Crystal	Case	Theory	Remark	Strain energy E_strain relative to the zero-stress cell [meV per formula unit]	in-plane stress (σxx + σyy)/2 (tensile positive) [GPa]
TiO₂ with a rutile-type crystal structure	(001) film at -0.5% biaxial strain, space group P42/mnm	LDA	not checked against measurements	1.7	-2.0